Simulation summary

1. ScTi₂O₅ [No. 15]: DFT (PBEsol) shear modulus G 84 GPa, modulus of elasticity in tension 219 GPa
2. L21 Co₂TiSi: r2SCAN+DMFT at 600 K with a fixed double counting (remark: with mostly assumed scattering) paramagnetic DMFT electronic thermal conductivity at 600 K 11.2 W/m-K